Calculations on Cu6ZnGa (P-6m2) with PET-OMAD-S (machine-learned potential) yield an average volume per atom of 12 Å3/atom.
With r2SCAN meta-GGA, we obtain for YPdHg (P6̄2m) an average volume per atom of 21 Å3/atom.
Calculations on Mg₂SeTe (Pmn2₁) (Pm order with 50% unlike pairs) with r2SCAN meta-GGA yield an average volume per atom of 30 Å3/atom.
With MACE-MPA-0 (machine-learned potential), we obtain for Mn₂Fe₃Pt₃ (R3m) an average volume per atom of 14 Å3/atom.
With r2SCAN+rVV10, we obtain for Ca4Ni4Al (C2/m) (-0.75% biaxial strain in the (010) plane) an average volume per atom of 20 Å3/atom.
With r2SCAN+rVV10, we obtain for SnBiAs₂ (R3m) an average volume per atom of 27 Å3/atom.
With HSE06 hybrid DFT, we obtain for In₂Te (Cmcm) (at 4 GPa) an average volume per atom of 28 Å3/atom.
With r2SCAN meta-GGA, we obtain for Ca₃Ga₂O₆ (I4/mmm) (-1% uniaxial strain along [100]) an average volume per atom of 12 Å3/atom.
Calculations on HoFe3B2 (P6/mmm) with LDA+U (remark: doubtful: the cell isn't fully relaxed) yield an average volume per atom of 10 Å3/atom.
With MACE-MPA-0 (machine-learned potential), we obtain for CaCoZn₃ (Pm3̄m) (at 15 GPa) an average volume per atom of 17 Å3/atom.
With AM05, we obtain for BaAuP (I-4m2) an average volume per atom of 25 Å3/atom.
Calculations on MgSiB₄ (P6/mmm) with DFT (PBEsol) yield an average volume per atom of 9 Å3/atom.